First-principles data

With r2SCAN meta-GGA, we obtain for ZnInGaSe2Te2 (space group C2, No. 5) (remark: without LO-TO splitting) a top optical phonon of 239 cm-1.

Calculations on CrAu3 (space group Pm-3m, No. 221) (-1% biaxial strain parallel to (001)) with PBEsol+DMFT yield a largest lasting moment of a d shell in the paramagnet of 4.479 μB and a largest instantaneous moment of a d shell of 4.540 μB.

With SevenNet-0 (machine-learned potential), we obtain for Y2Cu2Al (space group Cmmm, No. 65) an energy of formation of -0.36 eV/atom.

With r2SCAN meta-GGA, we obtain for Ga5Al3As8 (space group R3m, No. 160) (under uniaxial strain of -0.5% in the [11-20] direction) a lattice constant c of 78.61 Å, a density of 4.697 g/cm³, a mean distance to the nearest neighbour of 2.451 Å, a shortest distance from As to its first shell of neighbours of 2.448 Å, a longest distance from As to its first shell of neighbours of 2.459 Å and a mean transverse strain of 0.113 %.